At the LDA level, ordered K0.2Na0.8Br (space group R-3m, #166) shows a hole mass (harmonic mean over directions) of 1.011 m_e.
At the HSE06 level, Pb5SnS5Te (space group P3m1) shows a volume of 29.1 Å³ per atom.
According to PBEsol, In3Al2P2Bi3 (space group R3m, #160) (remark: without LO-TO splitting) has a highest zone-center phonon of 304 cm⁻¹.
According to PBEsol, Mg2YPd2 (space group I4/mmm, #139) has a density of states within about 0.2 eV of the Fermi level of 0.497 states/eV per atom.
At the SCAN+rVV10 level, laitakarite (Bi4Se3) shows a calculated band gap of 0.00 eV.
According to PBEsol, Rb2CdO2 (space group Ibam, #72) has a lowest optical phonon at the zone centre (negative if imaginary) of -27.07 cm⁻¹, a mean electronic relative permittivity of 3.790 and a long-wavelength refractive index (mean over directions) of 1.947.
According to r2SCAN+D3(BJ), CIN (space group R3m, #160) (at 4 GPa) has a calculated band gap of 4.22 eV.
At the PBEsol level, MoNi2 (space group Cmcm) (on the lattice of MoRh2) shows a lowest optical phonon at the zone centre (negative if imaginary) of 76.41 cm⁻¹.
According to r2SCAN+rVV10, Rb2MoF4Br2 (space group I4/mmm, #139) (remark: doubtful) has a hole mass (harmonic mean over directions) of 2.223 m_e.
At the PBEsol level, PbSn4Se5 (space group R-3m) shows a volume of 26.7 Å³ per atom.
According to HSE06, CsRbTe2 (space group Pmc21) (remark: without LO-TO splitting) has a highest zone-center phonon of 177 cm⁻¹.
At the r2SCAN level, TiIrCoGe (space group I-4m2, #119) (under uniaxial strain of +1% in the [001] direction) shows a lattice constant a of 3.861 Å, a lattice constant c of 7.160 Å, a density of 11.57 g/cm³, a mean distance to the nearest neighbour of 2.633 Å, a shortest distance from Ti to its first shell of neighbours of 2.633 Å and a longest distance from Ti to its first shell of neighbours of 2.730 Å.